DFT results

- CaRu2B2 in I4/mmm, tetragonal: r²SCAN bare conduction-electron plasma energy Ep 2.67 eV, lowest principal unscreened plasma frequency 1.40 eV, lowest volume plasmon energy Ep 14.56 eV, solar absorptance at zero transmittance 61 %, visible light transmission (VLT) through a 10 nm film 41 %, width of the hyperbolic frequency range 0.00 eV
- Sr2MnPt3Sn4 in P-4m2, tetragonal: r²SCAN minimum platinum–tin bond distance d_min 2.68 Å, minimum manganese–tin bond distance d_min 2.73 Å, minimum strontium–tin bond distance d_min 3.49 Å
- K2ScPuS4 in P2/m, monoclinic: r2SCAN+rVV10 net magnetic moment μ 0.00 μ_B/atom
- K2(O2)F2 in P2_1/c, monoclinic: r²SCAN m(O) 0.57 μ_B